Simulation summary

Task: estimate the rev-vdW-DF2 result for HCOOH(ads) → COOH(ads) + H(ads) on Ru(0001) at an O precoverage of 5.9 nm⁻² (A = 1.02 nm²) (remark: this method missed its lab check on clean surfaces' barriers; the barrier may be too high, as the path starts above the reactants' lowest state; any barrier to entering the layer is left out).
Answer: energy of the transition state relative to the gas-phase reactant -0.16 eV

Task: estimate the optB88-vdW//rev-vdW-DF2 result for the elementary step CF3C(O)CO* + * → CF3CO* + CO* on Ir(100) (remark: not checked against measurements).
Answer: reaction energy (each species adsorbed separately) -1.57 eV

Task: estimate the optB88-vdW//rev-vdW-DF2 result for Al(dmap)(CH3) adsorbed on Al/Cu-terminated η2-CuAl(001) (axes b < c < a) (dmap: 1-dimethylamino-2-propoxide) (remark: the same calculation in rev-vdW-DF2 missed its lab check).
Answer: formation energy (against Al(s), CH4(g), H2O(g), NH3(g) and H2(g)) 1.67 eV

Q: What does r2SCAN+rVV10 give for the reaction Sn-O + H2O → Sn-OH + H-O of one molecule with one Sn-O bond in amorphous SnO2 (at one 2.22 Å bond picked as typical, with the attacked Sn bonded to 7 O, and the leaving O to 3 Sn at angles of 113° and 139° to the bond, before the molecule comes) (remark: a learned potential made the glass)?
A: The Bader charge of the attacked Sn is 2.58 e and the Bader charge of the leaving O is -1.29 e.

Q: What does RPBE//r2SCAN+rVV10 give for the ligand transfer F* + SiHCl(CH3)2 → H* + SiFCl(CH3)2, which hands H to a top Si atom (originally bonded to 3 O and 1 F) on α-cristobalite SiO2(101) with 4.9 F atoms per nm² (cell area 1.63 nm²) (remark: r2SCAN+rVV10 missed its lab check on barriers)?
A: The activation barrier (from the adsorbed state) is 1.79 eV, the transition-state energy (relative to the separated reactants) is 1.98 eV, the reverse barrier (from the adsorbed products) is 1.86 eV and the overall barrier (largest rise from any state to a later one, desorption included) is 1.98 eV.

Q: What does r2SCAN give for an O atom (bonded to 4 Zn; 2.95 Å from the defect) at an O vacancy holding two H (charge +2; as one H on metal and a hydroxyl; the missing O was bonded to 4 Zn; nearest metals Zn at 1.9 Å, Zn at 1.9 Å, Zn at 2.1 Å, Zn at 3.2 Å and Zn at 3.4 Å) in amorphous indium-zinc oxide (1:3 In:Zn) (remark: such values missed their lab check; a learned potential made the glass)?
A: The quadrupole coupling C_Q of ¹⁷O is 1.94 MHz and the field-gradient asymmetry η is 0.67.

Task: estimate the CCSD(T)//ωB97X-D3(BJ) result for the electron-impact fragmentation of SnF4(CO) gas into the cation SnF3(CO)⁺ and the atomic anion F⁻ (remark: not checked against measurements).
Answer: thermochemical threshold energy at 0 K 10.19 eV

Q: What does rev-vdW-DF2 give for an ordered monolayer of the carboxylic acid C11H5F17O2 (R-COOH → RCOO* + ½ H2, R = 1H,1H,2H,2H-perfluorodecyl) on bare CoSi2(111), ending in a Si-Co-Si trilayer (grafting density 3.28 molecules/nm², 2 per simulation cell) (remark: this kind of calculation missed its lab check; such changes were mostly too negative)?
A: The change in work function on coating is -0.34 eV.

Q: What does r2SCAN+rVV10 give for Ca-substituted polar orthorhombic Hf0.25Zr0.75O2 with Ca on 6.25% of cation sites and 3.12% of the O sites vacant to compensate it (stress-free, Zr23Hf7Ca2O62 SQS supercell, one configuration) (remark: not checked against measurements)?
A: The Hill bulk modulus is 205 GPa and the Hill shear modulus is 97 GPa.

Task: estimate the HSE06 (partly with r2SCAN force constants) + T-matrix result for Bi incorporated on the Ga sublattice (BiGa) in cubic GaAs (neutral charge state) (remark: not checked against measurements; from a small supercell, whose images affect the defect strongly).
Answer: lowest resonant phonon-scattering frequency (sharp or broad, from the scattering phase shifts) 1.2 THz

Q: What does LAK on r2SCAN geometries give for a Zn atom (bonded to 4 O at 1.94 to 2.00 Å) (the lower in coupling of 2 such) in amorphous In-Zn oxide (In:Zn = 1:5) (defect-free, quenched sample 3) (remark: such values missed their lab check; a learned potential made the glass)?
A: The quadrupole coupling C_Q of ⁶⁷Zn is -10.8 MHz.

Task: estimate the HSE06 on r2SCAN geometries result for an O atom (bonded to 4 Ga; to 3 Ga without the defect; 2.53 Å from the defect) at an O vacancy with one H 2.4 Å away (charge -1; as H on metal; the missing O was bonded to 3 Ga; the metals nearest to the vacant site are Ga at 1.5 Å, Ga at 1.7 Å, Ga at 2.1 Å, Ga at 3.1 Å and Zn at 3.4 Å) in amorphous gallium-zinc oxide (5:1 Ga:Zn) (remark: such values missed their lab check; a learned potential made the glass; metals trap two of the electrons).
Answer: quadrupole coupling C_Q of ¹⁷O 1.70 MHz